{"formula": "CsCaIrCl6", "sg": "P312", "xc": "HSE06 hybrid DFT", "computed lowest direct bandgap [eV]": 3.88, "computed E_g^SOC [eV]": 3.64, "computed direct band gap with SOC [eV]": 3.64}
{"formula": "EuIn2S2Se2", "sg": "No. 66", "xc": "HSE06 hybrid DFT", "computed lowest direct bandgap [eV]": 1.75}
{"formula": "Cl8Na6Pd", "sg": "No. 225", "xc": "HSE06 hybrid DFT", "computed lowest direct bandgap [eV]": 2.68}
{"formula": "Cl6NaRe", "sg": "No. 12", "xc": "HSE06 hybrid DFT", "computed lowest direct bandgap [eV]": 1.09}
{"formula": "C6H6N4O3Pb", "sg": "No. 14", "xc": "HSE06 hybrid DFT", "computed lowest direct bandgap [eV]": 3.15, "computed E_g^SOC [eV]": 3.08, "computed direct band gap with SOC [eV]": 3.10}
{"formula": "IrRbSe2", "sg": "No. 164", "xc": "HSE06 hybrid DFT", "computed lowest direct bandgap [eV]": 2.20, "computed E_g^SOC [eV]": 1.98, "computed direct band gap with SOC [eV]": 2.13}
{"formula": "Ca2CrO6Ti", "sg": "No. 14", "xc": "HSE06 hybrid DFT", "computed lowest direct bandgap [eV]": 2.37}
{"formula": "Rb2NiCl5", "sg": "I4mm", "xc": "HSE06 hybrid DFT", "computed lowest direct bandgap [eV]": 1.64}
{"formula": "Ge2IBr3", "sg": "C2/m", "xc": "HSE06 hybrid DFT", "computed lowest direct bandgap [eV]": 2.78, "computed E_g^SOC [eV]": 2.63, "computed direct band gap with SOC [eV]": 2.66}
{"formula": "BaMo3(BO3)4", "sg": "C2", "xc": "HSE06 hybrid DFT", "computed lowest direct bandgap [eV]": 1.03}
{"formula": "K2LiO4Sb", "sg": "No. 82", "xc": "HSE06 hybrid DFT", "computed lowest direct bandgap [eV]": 4.66, "computed E_g^SOC [eV]": 4.66, "computed direct band gap with SOC [eV]": 4.66}
{"formula": "Cs3Pb2CdBr9", "sg": "P-3m1", "xc": "HSE06 hybrid DFT", "computed lowest direct bandgap [eV]": 3.13, "computed E_g^SOC [eV]": 2.40, "computed direct band gap with SOC [eV]": 2.69}
{"formula": "AgInS4Zr", "sg": "No. 74", "xc": "r2SCAN meta-GGA", "computed lowest direct bandgap [eV]": 0.91}
{"formula": "SiTe", "sg": "No. 8", "xc": "r2SCAN+rVV10", "computed lowest direct bandgap [eV]": 0.91, "computed E_g^SOC [eV]": 0.60, "experiment": "SiTe (amorphous): optical gap = 1.24 eV (mobility edge to mobility edge transition, pump-probe reflectivity)"}
{"formula": "C7H17NO2Si", "sg": "No. 4", "xc": "HSE06 hybrid DFT", "computed lowest direct bandgap [eV]": 6.56, "computed E_g^SOC [eV]": 6.53}
{"formula": "Hg3ZnTe4", "sg": "I-42m", "xc": "HSE06 hybrid DFT", "computed lowest direct bandgap [eV]": 0.47, "computed E_g^SOC [eV]": 0.17, "computed direct band gap with SOC [eV]": 0.17}